DFT-r2SCAN run on MgThS3 in Pnma finished: formation energy = -2.0 eV atom⁻¹
DFT-r2SCAN run on CaGdRuH6 in F-43m finished: formation energy = -0.6 eV atom⁻¹
DFT-r2SCAN run on InVO3 in Pmmn finished: formation energy = -2.1 eV atom⁻¹
DFT-r2SCAN run on uranium monosilicide (USi) in Pnma finished: formation energy = -0.4 eV atom⁻¹; vs experiment: USi (phase not stated): formation enthalpy -19.2 kcal/mol (298 K)
DFT-r2SCAN run on Ag3Pb(PO4)2 in C2/m finished: formation energy = -1.5 eV atom⁻¹
r²SCAN+rVV10 run on Ni2Se in R-3m finished: formation energy = -0.1 eV atom⁻¹
r²SCAN+rVV10 run on NiPtCl6 in R3 finished: formation energy = -0.9 eV atom⁻¹
DFT-r2SCAN run on Rb2PtAs2 in Cmcm finished: formation energy = -0.6 eV atom⁻¹